Computed values

r2SCAN+rVV10 predicts that SiCl<sub>4</sub> on an amorphous InGaZnO<sub>4</sub> film surface with [OH] = 6.9 nm⁻² (coverage 0.86 per nm², intact) (remark: one small patch, and a learned potential made the glass; the surface is metastable, as it has a lower form; at best metastable, as a reacted form is lower in r2SCAN+rVV10) has a min. d(Cl–Zn), adsorbate Cl to surface Zn of 2.50 Å, a min. d(Si–O), adsorbate Si to surface O of 1.77 Å, a smallest H-acceptor separation among surface-donated O-H···Cl hydrogen bonds of 2.45 Å and a largest change in Si-Cl bond length on adsorption of 0.305 Å.
r2SCAN+rVV10 gives atomic Cl adsorbed on hydroxylated wurtzite ZnO(10-10), with 3.0 terminal OH, 3.0 bridging OH and 3.0 H2O per nm² (coverage 0.75 per nm²) a min. d(Cl–Zn), adsorbate Cl to surface Zn of 2.68 Å and a smallest H-acceptor separation among surface-donated O-H···Cl hydrogen bonds of 2.12 Å.
r2SCAN+rVV10 gives atomic Cl adsorbed on bare zinc-blende ZnS(110) (coverage 0.82 per nm²) (remark: the gap nearly closes, so it's sensitive to the cell and method) a min. d(Cl–Zn), adsorbate Cl to surface Zn of 2.20 Å.